When the reaction Li* + F* + HCOOH(g) → Li vacancy + Li(HCOO)(g) + HF(g) at a top Li atom (originally bonded to 5 F) on (100) facet of LiF (1.18 nm² surface cell) is calculated with rev-vdW-DF2//r2SCAN+rVV10 (remark: r2SCAN+rVV10 missed its lab check on which materials etch), the overall reaction energy per removed atom is 3.43 eV.
We ran scalar-relativistic r2SCAN on an isolated pair of neutral Si and Sr atoms (lowest electronic state found, positive if the Sr end is positive) and found that its μ(R = 0.5 Å) is 1.85 D, its μ(R = 0.6 Å) is 3.75 D, its μ(R = 0.7 Å) is 4.62 D, its μ(R = 0.8 Å) is 4.97 D, its μ(R = 0.9 Å) is 4.37 D and its μ(R = 1 Å) is 4.24 D.
When an O atom (of a hydroxyl; neighbours Zn at 2.14 Å (which has 4 O), In at 2.16 Å (6 O), In at 2.22 Å (6 O); H at 1.005 Å; 1.0 Å from the defect) at interstitial H (charge -1; as a hydroxyl; nearest metals Zn at 2.5 Å, Ga at 2.5 Å, Zn at 2.5 Å, In at 2.6 Å and In at 2.8 Å) in non-crystalline In–Ga–Zn oxide with [In]:[Ga]:[Zn] = 3:1:1 is calculated with DFT-r2SCAN (remark: not checked against measurements; a learned potential made the glass; it may ionize in a larger cell; metals trap two of the electrons, and in HSE06 such forms are almost never as stable as charge +1; includes a lasting rearrangement of the glass; without the cell's charged background, about 0.2 eV higher per unit of positive charge; with the core hole its sign may differ), the initial-state O 1s binding energy relative to the average for oxygen in the defect-free film is 0.19 eV and the O 1s binding energy shift in the initial-state approximation, relative to the same atom without the defect is 0.20 eV.
We ran LAK ΔSCF on r2SCAN geometries on a Mo atom (bonded to 1 O at 2.08 Å and 8 Mo at 2.56 to 3.20 Å; in the electrode's outer plane) in a stack of amorphous Al2O3 sandwiched between Mo(110) electrodes with 6.2 additional O atoms/nm² (remark: atoms' shifts narrowly missed their lab check; one small model of the interface; the stack has a lower, rebuilt form) and found that its Mo 3d5/2 core-electron binding energy (CEBE) from the Fermi level, with one-line calibration to experiment is 228.11 eV and its Mo 3d core-level shift relative to the mean binding energy inside the electrode is -0.01 eV.
We ran ωB97X-D3(BJ) on gaseous Ti(C5Me5)(OMe) (name: methoxo(pentamethylcyclopentadienyl)titanium) and found that its E_ZPE is 7.191 eV.
When a surface Mo atom (bonded to 14 Mo; 3.4 Å below the surface's top heavy atom; one of 16 alike) of Mo(110) slab with a p(2×1) array of O adatoms in threefold-coordinated hollows (½ monolayer) is calculated with PBEsol ΔSCF on r2SCAN+rVV10 geometries, the Mo 3d5/2 core-level binding energy (CLBE, Fermi-level reference, aligned to one measured peak) is 227.98 eV and the ΔBE(Mo 3d5/2) vs. the substrate peak is 0.08 eV.
When O-vacancy defect near the interface of an amorphous Hf0.5Zr0.5O2 film on amorphous SiO2 (depth 5.6 Å in a-Hf0.5Zr0.5O2 from interface 1, site with 3 Zr bonds, Fermi level at the a-Hf0.5Zr0.5O2 valence-band maximum, referenced to O2 molecules) is calculated with HISS (remark: one site in one model; not converged with the cell's size; a lower structure may be missing; not checked against measurements), the E_f (q = +2) is -3.28 eV.
When α-cristobalite SiO2(101) (4.9 single silanols per nm²) with adsorbed Pt(PF3)4 (molecularly adsorbed at 0.61 per nm²) is calculated with RPBE-D3//r2SCAN+rVV10 (remark: the same calculation in r2SCAN+rVV10 missed its lab check), the Ead (negative values indicate attraction to the surface) is -0.57 eV.
We ran ωB97X-D3(BJ) on gaseous Ir(C5Me5)⁺ (doublet, cation of: (pentamethylcyclopentadienyl)iridium) and found that its center-to-ligand d_min(Ir–C) is 2.087 Å and its longest Ir–C distance from the central atom to a ligand is 2.246 Å.
When Ru-site Al in the Ru(0001)/a-SiO2/Ru(0001) junction enriched in O by 1.1 atoms/nm² (electrode termination layer at interface 1, bonded to 1 O and 9 Ru atoms, sheet density 10.5×10¹³/cm²) is calculated with LAK (remark: one site in one model), the charge state of the Al atom by Bader charge partitioning is 1.85 e.
When F_O in amorphous In-Zn oxide (In:Zn = 2:1) (mean of the values at the individual sites) is calculated with HSE06 (relaxed in HSE06) (remark: a learned potential made the glass; not checked against measurements; only 8 of 16 sites gave a value; some sites trap no further electrons; some of its traps are shallow in r2SCAN, and may ionise in a larger cell), the (-1/+1) charge transition level below the CBM is -1.06 eV.
We ran r2SCAN+rVV10//rev-vdW-DF2 on CH adsorbed on the Ru(10-11) surface (remark: the same calculation in rev-vdW-DF2 missed its lab check) and found that its E_f (vs. CH4(g), H2(g)) is -0.06 eV.
When SiH3 on an otherwise clean Ir(111) surface (molecularly adsorbed at 0.98 per nm²) is calculated with r2SCAN+rVV10 (remark: this method missed its lab check; at best metastable, as a reacted form is lower in r2SCAN+rVV10), the Ead (negative values indicate attraction to the surface) is -2.87 eV.
When the (310) surface of CoSi2 (space group Fm-3m) is calculated with RPBE//rev-vdW-DF2 (remark: not checked against measurements), the surface formation energy is 1.90 J m⁻².
We ran ωB97X-D3(BJ) on gaseous GaMe2(acac)⁺ (doublet, cation of: (acetylacetonato)dimethylgallium) and found that its O–Ga–O angle is 98 °.
We ran r2SCAN+rVV10 on NF3 on beta-Si3N4 (0001) having 6.0 NH2/nm² plus 6.0 NH/nm² (molecularly adsorbed at 0.67 per nm²) and found that its shortest nonbonded N···N distance between adsorbate and surface is 3.06 Å and its largest change in fluorine-nitrogen bond length on adsorption is 0.008 Å.